DFT results

Formula, Space group, Theory, Result
maricite-type AgMnVO4, -, r2SCAN+U, bulk-to-shear modulus ratio 2.96; longitudinal wave speed c_L 5.35 km s⁻¹; shear wave velocity 2.58 km s⁻¹; Debye velocity 2.90 km s⁻¹; Debye temperature 372 K; minimum lattice thermal conductivity κ_min 1.1 W/mK
monoclinic Na2 Ni1 O4 Pb1, P2/m, DFT-HSE06, magnitude of the largest Ni magnetic moment within atomic spheres 1.72 μ_B
tetragonal Au1 Ca1 Ga3, I4mm, DFT-r2SCAN, σ_abs/V for a small spherical nanoparticle in water at λ = 400–700 nm 13 μm²/μm³; σ_abs/V for a small spherical nanoparticle in water at λ = 700–1350 nm 6.2 μm²/μm³
triclinic C7H12Cl3CuNO, P-1, r2SCAN+rVV10, Bader volume averaged over N sites 13.1 Å³; Bader volume averaged over H sites 5.1 Å³; Bader volume averaged over Cu sites 11.6 Å³; Bader volume averaged over C sites 9.9 Å³; Bader volume averaged over O sites 17.4 Å³; Bader volume averaged over Cl sites 30.5 Å³
tetragonal Ag5 Cl8 Na1, I-4, r2SCAN+rVV10, interband ε_2 at 3 eV 0.18; interband ε_2 at 5 eV 1.3
SrLa2PtO5, P4/mbm, DFT-r2SCAN, hole effective mass in the ab plane 3.4 m0; effective mass of holes in the c direction 1.5 m0
orthorhombic Ca1 Ga4 O8 Pb1, Imm2, DFT-r2SCAN, Bader volume averaged over Ca sites 11.9 Å³; Bader volume averaged over Pb sites 23.5 Å³; Bader volume averaged over Ga sites 8.8 Å³; Bader volume averaged over O sites 15.1 Å³
trigonal Nd1 O2 Pm1 S1, P3m1, DFT-r2SCAN, cell volume per atom 18.4 A^3/atom
orthorhombic Nb1 Ni4, Imma, DFT-r2SCAN, real part of the dielectric function at 633 nm 3.3; imaginary part of the dielectric function at 633 nm 47
trigonal Mo2 S1 Se2 Te1, P3m1, r2SCAN+rVV10, cell volume per atom 21.1 A^3/atom
hexagonal Al2 La1 Pd4 Y1, P-6m2, DFT-r2SCAN, R(450 nm) 38 %; R(550 nm) 37 %; R(633 nm) 61 %; R(650 nm) 65 %
Y2Au4AlSi3, P-4m2, DFT-r2SCAN, reflectance dip wavelength 720 nm; reflectivity at the dip 46 %
Cs2U3S8, C2/m, r2SCAN+rVV10, average Cs Bader charge 0.85 e; average U Bader charge 2.17 e; average S Bader charge -1.02 e
monoclinic Au2 In5 Sc4, P2/m, DFT-r2SCAN, compression modulus 78 GPa
monoclinic C3 Ga3 Nb2 Ti4, C2/c, DFT-r2SCAN, N_3d(E_F) of Ti in states/(eV·Ti atom) 0.68; N_4d(E_F) of Nb in states/(eV·Nb atom) 0.60; N_4s(E_F) of Ga in states/(eV·Ga atom) 0.014; N_4p(E_F) of Ga in states/(eV·Ga atom) 0.12; N_2p(E_F) of C in states/(eV·C atom) 0.025
orthorhombic Co1 Ga1 La1, Pnma, DFT-r2SCAN, net magnetic moment μ 0.00 μB per atom
BiIr4S8, C2/m, DFT-r2SCAN, elastic constant C44 58.1 GPa; elastic constant C55 74.5 GPa; elastic constant C66 51.4 GPa; elastic constant C15 36.9 GPa; elastic constant C25 18.8 GPa; elastic constant C35 11.5 GPa
tetragonal Rh3 Ti4 W1, P4/mmm, DFT-r2SCAN, formation energy per atom -0.64 eV/atom
triclinic Cs1 Ge1 S1 Se2 Tl1, P-1, r2SCAN+rVV10, distance to the convex hull 0.0 meV per atom; cohesive energy per atom 3.41 eV/atom; theoretical density 5.17 g cm⁻³; formation enthalpy with spin-orbit coupling -0.772 eV/atom
trigonal Hg2 S2 Zr1, P-3m1, r2SCAN+rVV10 shifted to the HSE06 gap, refractive index n (λ → ∞) 3.91; ε_∞ 15.3; refractive index at a wavelength of 589 nm 3.99; long-wavelength Δn 0.527; 589 nm birefringence 0.864; direct optical absorption onset E_onset at 1 μm⁻¹ 0.49 eV
rhombohedral Li3 Pu1 S3, R-3, DFT-r2SCAN, absolute local spin moment on Pu including SOC 4.52 μ_B; total spin magnetic moment with spin-orbit coupling 4.83 μB per formula unit
orthorhombic Cr2 Mn1 O8 Ru1, Cmmm, r2SCAN+U, O 2p PDOS per atom integrated over occupied states 4.9; barycentre of the filled part of the O 2p band referenced to the Fermi energy -3.97 eV
Ru2Br3Cl3, Pm, r2SCAN+rVV10, volume magnetization μ_0M 0.041 T; spin polarization of the density of states at the Fermi level -56 %
HfZr4N6, Cmcm, DFT-r2SCAN, Fermi-level DOS including spin-orbit effects 0.24 per eV per atom; cohesive energy E_c including the spin-orbit interaction 7.03 eV/atom